Simulation summary

crystal; case; theory; remark; thermochemical threshold energy at 0 K [eV]
dipolar dissociation (DD) channel e⁻ + SnCl₄ → Cl⁻ + [SnCl₃]⁺ + e⁻ (gas phase); -; PBE0-D3(BJ)//ωB97X-D3(BJ); not checked against measurements; 8.65
gas-phase dissociative ionization e⁻ + Ir(acac)(chd) → Ir(acac) + chd⁺ + 2 e⁻; acac: acetylacetonato, chd: 1,3-cyclohexadiene; B2GP-PLYP-D3(BJ)//ωB97X-D3(BJ); not checked against measurements; 12.61
gas-phase dissociative electron attachment e⁻ + tBu-dad → (CH3)2CNCHCHNC(CH3)3 + CH3⁻; parent molecule: 1,4-di-tert-butyl-1,4-diazabutadiene; r2SCAN-D4//ωB97X-D3(BJ); not checked against measurements; 2.47
the gas-phase ion-pair formation e⁻ + ZnH(NHtBu) → ZnH⁻ + NHtBu⁺ (rearranged) + e⁻; -; PBE0-D3(BJ)//ωB97X-D3(BJ); not checked against measurements; 7.38